Calculated properties

r2SCAN+rVV10 with HSE06 band edges run on Fm-3m BaO(100) on F-43m AlAs(110) finished: valence offset (film less substrate) = -1.36 eV, conduction offset (film less substrate) = -0.12 eV
r2SCAN+rVV10 with HSE06 band edges run on CuAlSe2(101) (I-42d) with an AgAlS2(101) (I-42d) overlayer (remark: not checked against measurements) finished: valence offset (film less substrate) = -1.01 eV, conduction offset (film less substrate) = -0.13 eV
r2SCAN+rVV10 with HSE06 band edges run on CuScO2(11-20) (P6_3/mmc) with a SiGe(110) (F-43m) overlayer finished: valence offset (film less substrate) = 1.96 eV, conduction offset (film less substrate) = -0.68 eV
r2SCAN+rVV10 with HSE06 band edges run on InGaN2(110) (Pmc2_1) [wurtzite (10-10)] with a PbSb2O6(10-11) (P-31m) overlayer finished: valence offset (film less substrate) = -1.00 eV, conduction offset (film less substrate) = 0.62 eV
r2SCAN+rVV10 with dielectric-dependent hybrid r2SCAN band edges run on CdZnTe2(112) (P-4m2) [zincblende (110)] with a CdTe(110) (F-43m) overlayer, lattice match 2 (remark: not checked against measurements) finished: valence offset (film less substrate) = -0.10 eV, conduction offset (film less substrate) = -0.29 eV
r2SCAN+rVV10 with HSE06 band edges run on CaP(10-10) (P-62m) with a RuAl2(111) (Fddd) overlayer finished: valence offset (film less substrate) = 0.82 eV, conduction offset (film less substrate) = 0.39 eV
r2SCAN+rVV10 run on InGaP2(100) (P-4m2) [zincblende (110)] with a Ga2AsP(100) (P-4m2) [zincblende (110)] overlayer (remark: not checked against measurements) finished: valence offset (film less substrate) = 0.14 eV, conduction offset (film less substrate) = 0.14 eV
r2SCAN+rVV10 with HSE06 band edges run on ScNiBi(110) (F-43m) with an InGaSb2(100) (P-4m2) [zincblende (110)] overlayer finished: valence offset (film less substrate) = -0.53 eV, conduction offset (film less substrate) = -0.62 eV
r2SCAN+rVV10 with HSE06 band edges run on Pr2O2Te(101) (I4/mmm) with an Ag2GeS3(100) (Cmc2_1) overlayer (remark: 4f levels left out) finished: valence offset (film less substrate) = -0.45 eV, conduction offset (film less substrate) = -1.08 eV
r2SCAN+rVV10 with HSE06 band edges run on Ag4SiO4(111) (P4_2/n) with a Bi2O2Se(112) (I4/mmm) overlayer finished: valence offset (film less substrate) = 0.20 eV
r2SCAN+rVV10 with HSE06 band edges run on CaO(100) (Fm-3m) with a ZnTe(110) (F-43m) overlayer finished: valence offset (film less substrate) = 1.74 eV, conduction offset (film less substrate) = -1.54 eV
r2SCAN+rVV10 with HSE06 band edges run on F-43m AlSb(110) on Pbam Pb3O4(100) finished: valence offset (film less substrate) = 1.23 eV, conduction offset (film less substrate) = 1.04 eV